{"compound": "Cl-modified TiN(100) (16.8 Cl nm⁻² added to the bare surface)", "system": "recoil ejection of TiCl3 from the surface, single trajectory, recoil energy 2.662 eV, whole TiCl3 group kicked along the outward surface normal, 3 Ti–Cl bonds to the surface, group's Ti atom 1.69 Å below the topmost atom, 0.71 nm² cell, 0 K", "method": "r²SCAN molecular dynamics", "remark": "may be off, as the trajectory didn't conserve energy well", "restoring force on TiCl3 at 30.45 fs [eV/Å]": 2.05, "restoring force on TiCl3 at 66.94 fs [eV/Å]": 1.94, "restoring force on TiCl3 at 131.5 fs [eV/Å]": 0.72, "restoring force on TiCl3 at 235.36 fs [eV/Å]": -0.09, "restoring force on TiCl3 at 330.79 fs [eV/Å]": 0.02}